DFT results

Crystal, Symmetry, Theory, Result
C22H24N4O8, P-1, DFT-HSE06, calculated energy gap 2.45 eV
AgMo2SbO8, I-4, r2SCAN shifted to the HSE06 gap, long-wavelength index of refraction 2.47; optical dielectric constant 6.10; RI at 589 nm 2.63; birefringence in the long-wavelength limit 0.152; birefringence at 589 nm 0.210; Abbe number V_d 11
Na3Y2PuS6, C2/m, DFT-r2SCAN, absolute local spin moment on Pu including SOC 4.55 μB; total spin magnetic moment with spin-orbit coupling 4.86 μB per formula unit
Sb2As, C2/m, r2SCAN+rVV10, modulus of rigidity 24.9 GPa; Young's modulus of elasticity 62.7 GPa; Poisson ratio (ν) 0.26; mass density 6.67 g cm⁻³; B 40.3 GPa; universal anisotropy index A^U 6.0
Ta5Ru4Rh, P4/mmm, DFT-r2SCAN, bare intraband plasma frequency ħω_p 5.07 eV; lowest of the three principal unscreened plasma energies 4.15 eV; lowest plasmon energy ħω_pl 15.45 eV; solar-weighted absorptance of an optically thick sample 40 %; light transmittance τ_v of a 10 nm layer 17 %; width of the hyperbolic region 0.00 eV
NaP5, Pnma, r2SCAN + SOC, spin splitting of the valence band 0.00 meV; α (VB spin splitting) 0.00 eV Å; magnitude of the conduction-band spin splitting 0.00 meV; conduction-band spin-splitting coefficient α 0.00 eV Å
Ca2Ag2BiSb, Pm, r2SCAN+rVV10, volume per atom 26.4 Å³ per atom
Ni2PdPt2, C2/m, DFT-r2SCAN, maximum ρλ over the transport axes 10.4 ×10⁻¹⁶ Ω m²; spin polarisation of the current 17 %
KPtUS3, Cmcm, DFT-r2SCAN, mean energy of the filled uranium 5f states measured from the Fermi level -0.94 eV; sulfur 3p occupation number per atom 4.5; mean energy of the filled sulfur 3p states measured from the Fermi level -3.60 eV
LiEu2(CN2)Br3, Fd-3m, DFT-r2SCAN, Li-site V_zz 0.00 ×10²¹ V/m²; Eu-site V_zz -12.2 ×10²¹ V/m²; asymmetry parameter of the electric field gradient at Eu 0.00; Eu NQCC (absolute value) 266 MHz; frequency of the uppermost Eu NQR line 79.8 MHz; C-site V_zz -4.16 ×10²¹ V/m²
La3Bi2Se, P-3m1, r2SCAN+rVV10, interband ε_2 at 3 eV 10; interband ε_2 at 5 eV 9.0
Ag2ScAlTe4, I-4, r2SCAN+rVV10, stiffness matrix element C11 54.4 GPa; stiffness matrix element C12 41.7 GPa; stiffness matrix element C13 42.9 GPa; stiffness matrix element C33 58.9 GPa; stiffness matrix element C44 12.2 GPa; stiffness matrix element C66 15.0 GPa